Simulation summary

transition-state theory on ωB97M(2)//PBE0-D3(BJ) run on the gas-phase reaction TeHF → Te + HF (remark: not checked against measurements; the products need a change of spin) finished: log10 of the high-pressure rate constant in s⁻¹ (200 °C) = -7.9, log10 of the high-pressure rate constant in s⁻¹ (300 °C) = -4.2, log10 of the high-pressure rate constant in s⁻¹ (400 °C) = -1.6
transition-state theory on r2SCAN-D4//PBE0-D3(BJ) run on the gas-phase reaction GeH3(OEt) → GeH2 + EtOH (remark: not checked against measurements) finished: log10 of the high-pressure rate constant in s⁻¹ (200 °C) = -10.4, log10 of the high-pressure rate constant in s⁻¹ (300 °C) = -6.2, log10 of the high-pressure rate constant in s⁻¹ (400 °C) = -3.2
transition-state theory on ωB97M-V//PBE0-D3(BJ) run on gas-phase reaction Si(OMe)3(OiPr) → SiH(OMe)3 + Me2CO (remark: not checked against measurements) finished: log10 of the high-pressure rate constant in s⁻¹ (200 °C) = -19.6, log10 of the high-pressure rate constant in s⁻¹ (300 °C) = -13.9, log10 of the high-pressure rate constant in s⁻¹ (400 °C) = -9.8
transition-state theory on ωB97M-V//PBE0-D3(BJ) run on gas-phase reaction GaMe2(NHEt) → GaMe2(NH2) + C2H4 (remark: not checked against measurements; a lower saddle may have been missed) finished: log10 of the high-pressure rate constant in s⁻¹ (200 °C) = -18.6, log10 of the high-pressure rate constant in s⁻¹ (300 °C) = -13.0, log10 of the high-pressure rate constant in s⁻¹ (400 °C) = -9.0
transition-state theory on ωB97M(2)//PBE0-D3(BJ) run on gas-phase reaction InMe2(NHtBu) → InMe2(NH2) + Me2C=CH2 (remark: not checked against measurements) finished: log10 of the high-pressure rate constant in s⁻¹ (200 °C) = -17.1, log10 of the high-pressure rate constant in s⁻¹ (300 °C) = -11.8, log10 of the high-pressure rate constant in s⁻¹ (400 °C) = -8.0
transition-state theory on ωB97M(2)//PBE0-D3(BJ) run on gas-phase reaction SeH(iBu) → SeH2 + Me2C=CH2 (remark: not checked against measurements) finished: log10 of the high-pressure rate constant in s⁻¹ (200 °C) = -16.5, log10 of the high-pressure rate constant in s⁻¹ (300 °C) = -11.2, log10 of the high-pressure rate constant in s⁻¹ (400 °C) = -7.3
transition-state theory on ωB97M(2)//PBE0-D3(BJ) run on gas-phase reaction HfCl3(NEtMe) → HfCl3(NHMe) + C2H4 (remark: not checked against measurements) finished: log10 of the high-pressure rate constant in s⁻¹ (200 °C) = -23.5, log10 of the high-pressure rate constant in s⁻¹ (300 °C) = -17.0, log10 of the high-pressure rate constant in s⁻¹ (400 °C) = -12.5
transition-state theory on PBE0-D3(BJ) run on gas-phase reaction Se(iBu)2 → SeH(iBu) + Me2C=CH2 (remark: not checked against measurements) finished: log10 of the high-pressure rate constant in s⁻¹ (200 °C) = -15.5, log10 of the high-pressure rate constant in s⁻¹ (300 °C) = -10.3, log10 of the high-pressure rate constant in s⁻¹ (400 °C) = -6.6